Computed values

Crystal; Symmetry; Case; Method; Remark; Result
substitutional In on the W site in amorphous Ni55W45; -; mean over sites; PBEsol on r2SCAN geometries; "not checked against measurements; a learned potential made the glass; some hops end in hardly any well; only 1 site gave a value; sites were chosen for an easy hop of the host's atom"; E_m into a neighbouring V_W 0.19 eV
non-crystalline HfO2 carrying 6.7 OH per nm² of surface; -; "Hf atom (in C7H11HfN; bonded to N and 5 C, and to 3 O of the surface) of the adsorbed product of the step O-H* + O-Hf(C5H5)(NMe2)2* → (O)2Hf(C5H5)(NMe2)* + HNMe2 (earlier: HfCp(NMe2)3 binds at O-H and loses NMe2 as HNMe2), coverage 0.84 per nm²"; PBEsol ΔSCF on r2SCAN+rVV10 geometries; "its lab check passed, but had no case like this; one small patch, and a learned potential made the glass; its calibration, in a metal, may not carry over; the product may have lower forms; less sure for a transition metal in a compound"; binding energy E_b of the hafnium 4f7/2 level with respect to the vacuum level of the surface without adsorbates (calibrated to one measured line) 20.26 eV
amorphous oxide with a metal composition of In:Ga:Zn = 1:3:6; -; "Zn atom (neighbours O at 1.92, 1.96, 2.05 and 2.13 Å; nearest metal Zn at 2.59 Å; 3.98 Å from the defect) at interstitial H (charge +1; as a hydroxyl; nearest metals Zn at 2.3 Å, Zn at 2.4 Å, Ga at 2.5 Å, Zn at 2.6 Å and Ga at 2.7 Å)"; HSE06 ΔSCF on r2SCAN geometries; "not checked against measurements; a learned potential made the glass; without the cell's charged background, about 0.2 eV higher per unit of positive charge"; Zn 2p XPS binding energy shift vs. the mean over Zn atoms in the defect-free film 0.36 eV
amorphous In-Ga oxide (In:Ga = 2:1); -; "In atom (with a share of the trapped electrons; neighbours O at 2.12, 2.21 and 2.28 Å; nearest metal In at 3.28 Å; 3.05 Å from the defect) at an O vacancy holding one H (charge -1; as H on metal; the missing O was bonded to 2 In and 1 Ga; nearest metals Ga at 1.9 Å, In at 2.2 Å, In at 2.3 Å, In at 3.0 Å and In at 3.6 Å)"; HSE06 on r2SCAN geometries; "such values missed their lab check, which had only other elements; a learned potential made the glass; it may ionize in a larger cell; metals trap two of the electrons, and in HSE06 such forms are almost never as stable as charge +1; includes a lasting rearrangement of the glass"; "¹¹⁵In NQCC (C_Q) -304 MHz; electric-field-gradient (EFG) asymmetry η 0.80"
CH3 adsorbate on the Si-terminated (011) surface of IrSi (axis setting b < a < c) precovered with 12.7 Si atoms per nm²; -; 1.57 nm² cell; rev-vdW-DF2; -; "total net Bader charge summed over the adsorbate atoms -0.61 e; work function shift upon adsorption -0.14 eV; largest harmonic frequency of the adsorbed species 3022 1/cm"
zircon-type ZrSiO4; -; hydrogen–yttrium defect pair (H_i–Y_Zr), charge 0, C1 symmetry; r2SCAN; the structure may be metastable in r2SCAN; "length of the defect's H-O bond 0.994 angstrom; H...O separation between the hydrogen of the defect and the closest acceptor it points towards 1.878 angstrom; net μ_spin 0 Bohr magnetons"
diffusion of titanium along the Σ5 (310)[001] symmetrical tilt grain boundary in body-centered cubic tungsten; -; -; PBEsol; the same calculation in r2SCAN missed its lab check; "energy penalty for substitutional occupancy by Ti relative to its most stable state there 0.00 eV; excess energy of the Ti_W–V_W defect complex over the most favorable Ti state there 2.03 eV; excess energy of interstitial or interstitialcy Ti over the most favorable Ti state there 2.82 eV"
GeS2 in non-crystalline form; -; one CO2 molecule, at one cell's bottleneck, centred 2.52 Å from the nearest atom of the undisturbed glass, closest contact O to S 2.88 Å, at the transition state; r2SCAN+rVV10; "a learned potential made the glass; the barrier is only a lower bound for its path"; "7th highest guest harmonic frequency in the frozen-host approximation 100 1/cm; 8th highest guest harmonic frequency in the frozen-host approximation 90 1/cm"
Al2O3 on 4H-SiC(0001); -; "Al atom (bonded to 3 O at 1.77 to 2.17 Å and 1 C at 1.91 Å; 2.1 Å from the defect's centre; 0.9 Å into the amorphous Al2O3 from the interface at the C face (000-1) of 4H-SiC) at an O vacancy (charge +2; 1.8 Å into the amorphous Al2O3 from the interface at the C face (000-1) of 4H-SiC) in a stack"; HSE06 ΔSCF; "atoms' shifts narrowly missed their lab check; one small model of the interface; includes a wider rearrangement of the stack; atoms move off their sites; the frozen core made Al's shifts 12% off in test molecules"; ΔE_B(Al 2p) referenced to the average line position inside the a-Al2O3 layer without the defect 0.71 eV
dissociation of adsorbed N2H4 into adsorbed NH2NH and H on CH2CHCH2-precovered Ir(111) (2.9 CH2CHCH2 per nm²); -; 1.03 nm² cell; harmonic transition-state theory on RPBE//rev-vdW-DF2; any barrier to entering the layer is left out; log10 of the reactive sticking coefficient at 300 °C, neglecting site blocking by the layer -12.1
amorphous SiO2 with 1.4 free OH per nm²; -; recoil ejection of Si from the surface, kick along the outward normal to the Si atom, which has 4 Si-O bonds to the surface and lies 1.27 Å below the highest atom, 1.45 nm² cell at 0 K, one trajectory after a recoil of 23.43 eV; r2SCAN molecular dynamics; a learned potential made the glass; "force on silicon directed back towards the surface at 4.35 fs 8.27 eV/Å; force on silicon directed back towards the surface at 9.1 fs 4.08 eV/Å; force on silicon directed back towards the surface at 13.36 fs 8.12 eV/Å; force on silicon directed back towards the surface at 19.13 fs 6.58 eV/Å; force on silicon directed back towards the surface at 25.94 fs 6.49 eV/Å; force on silicon directed back towards the surface at 32.88 fs 4.64 eV/Å"
MoP; P-6m2; C trapped at a vacancy of P, C next to 6 Mo, including the vacancy's formation, C taken from diamond, removed P referred to the pure element; r2SCAN; not checked against measurements; solution energy E_sol excluding zero-point energy 2.34 eV
α-Al2O3; R-3c; gallium–calcium defect pair (Ga_Al–Ca_Al), charge 0, spin 1/2, about C1 symmetry, nucleus: Al with 6 O at 1.85 to 1.97 Å, 1.87 Å from the atom with the most spin; HSE06; the isotropic part lacks core polarization; "isotropic ²⁷Al HFCC -14.2 MHz; axial part b of the aluminum-27 hyperfine interaction (A∥ = A_iso + 2b) 0.82 MHz"
the reaction (CH3)2NNH2* → N(CH3)2* + NH2* on Ru(0001) precovered with 1.3 dmpd per nm²; -; 1.59 nm² cell, dmpd: 2,4-dimethylpentadienyl; rev-vdW-DF2; "this method missed its lab check on clean surfaces' barriers; the clean surface's cell may differ in width"; TS energy shift, covered minus clean surface, gas-referenced 0.40 eV
Al3Ru2; I4/mmm; vacancy-mediated vanadium diffusion, on Al's site, paired with a vacancy of Al, rich limits set by the pure elements or spontaneous vacancies, ignoring other compounds; optB86b-vdW on r2SCAN geometries; "the same calculation in r2SCAN missed its lab check; diffusion in real samples may be far faster"; "activation energy of diffusion with equilibrium vacancies, Ru-rich 2.74 eV; activation energy of diffusion with equilibrium vacancies, Al-rich 3.85 eV"
amorphous oxide with a metal composition of In:Ga:Zn = 2:3:1; -; "O atom (bonded to 3 Ga; 2.56 Å from the defect) at an O vacancy (charge 0; the missing O was bonded to 1 In and 2 Ga; nearest metals Ga at 1.6 Å, In at 1.7 Å, Ga at 2.8 Å, Ga at 3.2 Å and Ga at 3.6 Å)"; r2SCAN; "not checked against measurements; a learned potential made the glass; includes a lasting rearrangement of the glass; with the core hole its sign may differ"; "initial-state O 1s core-level shift (CLS) from the mean O binding energy in the defect-free film 0.23 eV; change in the atom's initial-state O 1s binding energy on introducing the defect -0.22 eV"